Calculated properties

When Hf8C2O [C2/m] is calculated with r2SCAN, the elastic constant (C46) is 0.1 GPa.
When Ti2AlN on AlGaN2(0001) is calculated with r2SCAN, the interface energy is -1.62 J/m².
We ran r2SCAN on Au<sub>2</sub>RhTa [I-4m2, No. 119] and found that its field gradient Vzz (Ta) is 4.16 ×10²¹ V/m², its quadrupole coupling size (Ta) is 319 MHz and its highest NQR line (Ta) is 68.4 MHz.
We ran r2SCAN with spin–orbit coupling on HfNiRhPt [Pmmm] and found that its orbital moments (spins along c, Ni) is 0.010 μB and its orbital moments (spins along c, Rh) is 0.015 μB.